First-principles data

Crystal	Space group	Functional	Mixing energy relative to MoSSe and WSSe in the Cm structure [meV/atom]
Mo3WS4Se4	P1	HSE06+D3(BJ)	-1.916